First-principles data

| Compound | Space group | System | Functional | Remark | Result |
|---|---|---|---|---|---|
| B1 magnesium monoxide | - | Ti-on-Mg substitution adjacent to a B-on-Mg substitution, charge 0, spin 3/2, about C1 symmetry, nucleus: O with 1 B at 1.51 Å, 4 Mg at 2.03 to 2.43 Å and 1 Ti at 2.26 Å, 2.26 Å from the atom with the most spin | r²SCAN on HSE06 geometries | a state with opposed spins is lower; the ground state is unsure | C_Q(¹⁷O) -4.13 MHz; net spin within the atom's Voronoi cell 0.097 electrons |
| HfSiO4 | I41/amd | vanadium (V, which isn't a vacancy) on Hf's site, charge 0, spin 1/2, about D2d symmetry, nucleus: O with 1 Si at 1.63 Å and 2 Hf at 2.12 to 2.26 Å, 4.33 Å from the atom with the most spin, mean of 8 alike | DD-PBE0 on HSE06 geometries | the sign means little, as η is near 1 | C_Q(¹⁷O) -2.90 MHz |
| monoclinic hafnium dioxide | P2₁/c, #14 | Sn-on-Hf substitution adjacent to a Sn-on-Hf substitution, charge -1, spin 1/2, about C1 symmetry, nucleus: O with 2 Sn at 2.05 to 2.43 Å and 2 Hf at 2.16 to 2.22 Å, 2.43 Å from the atom with the most spin | r²SCAN on HSE06 geometries | this charge is never the stable one | C_Q(¹⁷O) -3.40 MHz; net spin within the atom's Voronoi cell 0.052 electrons |
| hafnium zirconate | Pc, #7 | N-on-O substitution adjacent to a Ga-on-Hf substitution, polar orthorhombic phase, Hf and Zr in alternate (001) planes, charge +3, spin 1/2, on the O site with 1 Hf and 2 Zr at a mean 2.11 Å, about C1 symmetry, nucleus: O with 1 N at 1.35 Å, 1 Hf at 2.16 Å and 1 Zr at 2.36 Å, 1.35 Å from the atom with the most spin | r²SCAN on HSE06 geometries | - | C_Q(¹⁷O) -12.8 MHz; net spin within the atom's Voronoi cell 0.116 electrons |
| alpha-aluminium oxide | - | Si-on-Al substitution adjacent to a C-on-O substitution, charge +2, spin 1/2, about C1 symmetry, nucleus: O with 1 Si at 1.78 Å and 3 Al at 1.86 to 2.13 Å, 2.63 Å from the atom with the most spin | r²SCAN on HSE06 geometries | the sign means little, as η is near 1 | C_Q(¹⁷O) 3.39 MHz |